Calculated properties

Calculations on a Cl atom (bonded to 3 Ta of the surface; one of 2 alike) of reacted BCl3 (split into BCl (on Ta) and 2 × Cl (on Ta)) on bare Ta(110) (coverage 0.81 per nm²) with PBEsol ΔSCF on r²SCAN+rVV10 geometries (remark: not checked against measurements; other products may be lower) yield a core-level Cl 2p3/2 binding-energy shift (relative to Cl bonded to B in gaseous BCl3, after adding the adsorbate-free surface's work function) of -2.32 eV.

Calculations on a Cl atom (bonded to Nb, and to Al of the surface; one of 4 alike) of intact adsorbed NbCl5 on bare NiAl(110) (coverage 1.08 per nm²) with RPBE ΔSCF on r²SCAN+rVV10 geometries (remark: not checked against measurements) yield a core-level Cl 2p3/2 binding-energy shift (relative to Cl bonded to Nb in gaseous NbCl5, a mean over 5 such atoms, after adding the adsorbate-free surface's work function) of -2.57 eV.

With PBEsol ΔSCF on r²SCAN+rVV10 geometries, we obtain for a Cl atom (bonded to Ta) of intact adsorbed TaCl5 on clean TiN(100) slab (coverage 0.86 per nm²) (remark: not checked against measurements; a charge-transfer final state, so the main line may lie higher) a core-level Cl 2p3/2 binding-energy shift (relative to Cl bonded to Ta in gaseous TaCl5, a mean over 5 such atoms, after adding the adsorbate-free surface's work function) of -5.07 eV.

With HSE06 ΔSCF on r²SCAN+rVV10 geometries, we obtain for a Cl atom (bonded to Si, and to Ga of the surface) of intact adsorbed SiMe3Cl on clean GaN(10-10) slab (coverage 1.01 per nm²) (remark: not checked against measurements; at best metastable, as a reacted form is lower) a core-level Cl 2p3/2 binding-energy shift (relative to Cl bonded to Si in gaseous SiMe3Cl) of 0.09 eV.